At the OFR2 level, Lu2SnO in P4/nmm shows a density of states within about 0.2 eV of the Fermi level of 0.139 states/eV per atom. At the DFT (PBEsol) level, BaCaIrZn6 in P3m1 shows a density of states within about 0.2 eV of the Fermi level of 0.444 states/eV per atom. According to PET-OMAD-S (machine-learned potential), In5GaAs2Sb4 in Pm has a bulk modulus of 55 GPa. According to AM05, NbO₂ in I4₁/amd (-1.5% biaxial strain in the (001) plane) has a density of states within about 0.2 eV of the Fermi level of 0.228 states/eV per atom.